Simulation summary

ordered Ba0.5Sr0.5HfO3 [Cmmm, orthorhombic], uniaxial [100] strain of +1.5% by HSE06@PBE → calculated band gap 5.34 eV
ordered Hf0.5Zr0.5SnSe4, sheet, +1.2% in-plane uniaxial strain perpendicular to the shortest lattice vector by HSE03 (remark: doubtful: the step to a band edge, which was taken from another method's bands, may not hold here) → calculated band gap 0.00 eV
O6 Ru1 Sr2 Zr1 [I4/m, tetragonal], +1.2% equibiaxial strain in (001) by DFT-PBEsol → calculated band gap 0.00 eV
Al1 B1 N2 [P-4m2, tetragonal] by DFT-PBE → calculated band gap 3.07 eV